W(001)/orthorhombic Hf₀.₅Zr₀.₅O₂/W(001) stack, Hf atom (bonded to 4 O at 2.08 to 2.29 Å and 2 W at 3.04 to 3.12 Å; 2.2 Å from the defect's centre; 2.4 Å into the orthorhombic Hf0.5Zr0.5O2 from the electrode's outer plane that the polarization points towards) at an O vacancy (2.0 Å into the orthorhombic Hf0.5Zr0.5O2 from the electrode's outer plane that the polarization points towards) in a stack
functional: r2SCAN ΔSCF
remark: atoms' shifts narrowly missed their lab check; one small model of the interface; a final state screened by an electron from the metal, up to 1 eV under the poorly screened one; the oxide's binding energies are probably too high
Hf 4f binding energy relative to gas-phase HfF₄ (solid referenced to the Fermi level, gas to the vacuum level): -9.43 eV